First-principles data

| Crystal | System | Functional | Remark | Result |
|---|---|---|---|---|
| dehydrated amorphous SiO2 with 1.4 free OH groups per nm² and strained, exposed Si atoms | reaction PCl3 → PCl2* + Cl* (opening one of the surface's Si-O bonds), slab cell with a surface area of 1.45 nm² | HSE06-D3(BJ)//r2SCAN+rVV10 | r2SCAN+rVV10 missed its lab check on barriers; one patch of a glass that a learned potential made; the slab has a lower form | activation barrier from the adsorbed state 0.45 eV; transition-state energy relative to the separated reactants -0.27 eV |
| Si(111) with one H on each top Si atom | etch step H2O2(g) → H2O (near the surface, with no covalent bond to it) + O (on its neighbour Si and the site's own Si), with the surface's Si-Si (the named bond) parted (the first reaction of H2O2 near the Si-Si back bond of (*Si)2SiF2; once the site has reacted with 1 HF), A = 1.15 nm² per surface cell | RPBE//r2SCAN+rVV10 | r2SCAN+rVV10 missed its lab check on barriers; another bond may react more easily | activation energy from the adsorbed state 0.56 eV; transition-state energy relative to the separated reactants 0.61 eV; activation energy of the reverse reaction 4.97 eV; overall activation barrier (maximum energy increase from any state to a subsequent one) 0.61 eV |